Computed values

According to LAK, tetragonal Sn₂SO₅ in P-42₁c has a theoretical energy gap of 3.90 eV.
At the SCAN+rVV10 level, orthorhombic Al₅Ru₆Ta in Cmmm shows a theoretical energy gap of 0.00 eV.